| formula | theory | remark | result |
|---|---|---|---|
| hexagonal MoC(10-10)/cubic Cu(100) interface | r2SCAN+rVV10 | - | work of separation 3.61 J/m²; shortest distance across 1.90 Å; contact potential 0.896 eV |
| Ag(111) on Sn-ended Zr2SnC(0001) (211 MAX structure) | r2SCAN+rVV10 | - | work of separation 1.95 J/m²; work of adhesion (at most twice the metal's surface energy) 1.95 J/m²; contact angle 54.7 degrees; spacing 2.49 Å |
| cubic BaS(100)/HfO2(100) [Pca2_1] interface | r2SCAN+rVV10 | - | work of separation 0.883 J/m²; shortest distance across 2.42 Å; interface dipole -1.88 eV |
| Fm-3m Ag(110) on Pnma La2TiO5(001), fit 2 | r2SCAN+rVV10 | this method failed a lab check: work of separation | work of separation 0.965 J/m² |
| rhombohedral Ba3As2O8(0001)/monoclinic AlGa3N4(010) [wurtzite (11-20)] interface | r2SCAN+rVV10 | - | work of separation 0.708 J/m²; shortest distance across 1.88 Å; interface dipole -2.87 eV |
| P4/mmm FePt(100) on Pnma SrTa2O6(100) | r2SCAN+rVV10 | this method failed a lab check: work of separation | work of separation 1.08 J/m² |
| orthorhombic Si2N2O(110)/trigonal Tm2O2S(01-11) interface | r2SCAN+rVV10 | - | work of separation 1.66 J/m²; shortest distance across 1.64 Å; interface dipole 1.66 eV |
| cubic GaAs(110)/orthorhombic SrZrO3(001) interface | r2SCAN+rVV10 | - | work of separation 1.29 J/m²; shortest distance across 1.91 Å; interface dipole 1.89 eV |
| tetragonal In(001)/hexagonal Nb2AlC(10-10) interface | r2SCAN+rVV10 | - | work of separation 1.86 J/m²; shortest distance across 2.46 Å; contact potential -0.101 eV |
| Pnnm CaCl2(010) on I4/mmm Ca4Bi2O(001), fit 2 | r2SCAN+rVV10 | - | work of separation 0.350 J/m²; shortest distance across 2.70 Å; interface dipole 0.399 eV |
| trigonal Ta2N(10-10)/cubic ZrMo2(110) interface, lattice match 2 | r2SCAN+rVV10 | - | work of separation 4.51 J/m²; shortest distance across 2.06 Å; contact potential 0.139 eV |
| rhombohedral As(0001)/cubic Cu(111) interface | r2SCAN+rVV10 | - | work of separation 1.41 J/m²; shortest distance across 2.34 Å; contact potential -0.424 eV |
| Cmcm ZrSi2(021) on Cmcm ScGe(010) | r2SCAN+rVV10 | - | work of separation 1.93 J/m²; shortest distance across 2.45 Å; contact potential 2.00 eV |
| cubic HoTl(111)/cubic Cu(111) interface | r2SCAN+rVV10 | - | work of separation 2.33 J/m²; shortest distance across 2.62 Å; contact potential -0.738 eV |
| trigonal CaO2H2(0001)/tetragonal AgGaTe2(101) interface | r2SCAN+rVV10 | - | work of separation 0.186 J/m²; shortest distance across 2.73 Å; interface dipole -0.308 eV |
| Pnma Pd3B(110) on P63/mmc Ru(10-11), fit 3 | r2SCAN+rVV10 | - | work of separation 4.38 J/m²; shortest distance across 2.16 Å; contact potential -0.137 eV |
| Fm-3m Al(110) on Amm2 KNbO3(010) | r2SCAN+rVV10 | this method failed a lab check: work of separation | work of separation 1.49 J/m² |
| orthorhombic SiSe2(010)/orthorhombic Al4CO4(010) interface | r2SCAN+rVV10 | - | work of separation 0.239 J/m²; shortest distance across 2.63 Å; interface dipole -0.699 eV |
| trigonal Co2AlSi2(11-20)/cubic BP(110) interface | r2SCAN+rVV10 | this method failed a lab check: work of separation | work of separation 2.37 J/m² |
| hexagonal Tc(10-10)/hexagonal LaCu2(10-11) interface | r2SCAN+rVV10 | - | work of separation 3.26 J/m²; shortest distance across 2.48 Å; contact potential 1.40 eV |
| hexagonal Ti2GaN(0001)/tetragonal TlAlF4(001) interface | r2SCAN+rVV10 | this method failed a lab check: work of separation | work of separation 0.502 J/m² |
| orthorhombic Pd2B(101)/tetragonal TiAl(101) interface | r2SCAN+rVV10 | - | work of separation 4.08 J/m²; shortest distance across 2.31 Å; contact potential 0.704 eV |
| P4/nmm TaMoN(001) on F-43m CdSe(100) | r2SCAN+rVV10 | this method failed a lab check: work of separation | work of separation 0.954 J/m² |
| monoclinic CuAl(001)/cubic RbGeI3(110) interface | r2SCAN+rVV10 | this method failed a lab check: work of separation | work of separation 0.737 J/m² |